Computed values

crystal, system, method, remark, ΔE_seg from a substitutional site in bulk NiAl (negative = attractive) [eV]
Ti-for-Ni substitution at the Σ9 (221)[1-10] STGB of CsCl-type NiAl, "Ni-site substitution, d = 1.3 Å from the GB plane, GB area per solute 0.74 nm²", DFT (r2SCAN), not checked against measurements, -0.35